Computed values

Calculations on an interstitial oxygen atom (O$_{\mathrm{i}}$) in AlGa$_7$As$_8$ (space group F$\bar{4}$3m, #216) (alloy with an ordered atomic arrangement) with r²SCAN yield an O–Al nearest-neighbour bond length for charge 0 of 1.70 angstrom and an O–Al nearest-neighbour bond length for charge -2 of 1.84 angstrom.